r2SCAN+rVV10 gives Ba2ScPd3Sb4 [P-4m2, No. 115] a Ba 5d contribution to N(EF) in states per eV per Ba atom of 0.19, a Sc 3d contribution to N(EF) in states per eV per Sc atom of 0.51, a Pd 4d contribution to N(EF) in states per eV per Pd atom of 0.30, a Sb 5s contribution to N(EF) in states per eV per Sb atom of 0.027 and a Sb 5p contribution to N(EF) in states per eV per Sb atom of 0.34.
r2SCAN meta-GGA gives Ti6SnN [R-3m, No. 166] an average net Bader charge per Ti atom of 0.64 e, an average net Bader charge per Sn atom of -1.74 e and an average net Bader charge per N atom of -2.11 e.
r2SCAN meta-GGA gives Hf3Ni2Ir [Cmmm, No. 65] a wavelength of the reflectance dip of 440 nm and a reflectivity at the dip of 38 %.
r2SCAN meta-GGA predicts that PtSnO4 [Cmmm, No. 65] has a stiffness coefficient c44 of 118 GPa, a stiffness coefficient c55 of 81.9 GPa and a stiffness coefficient c66 of 8.8 GPa.